First-principles data

Compound  Symmetry  System  Method  Remark  Formation energy [eV]
InGa₂P₃  P2, no. 3  neutral O in an interstitial position (Oᵢ), supercell size: 24 atoms, reference: pure elements  hybrid DFT (HSE06)  doubtful: it includes the strain energy of another functional's geometry  -1.2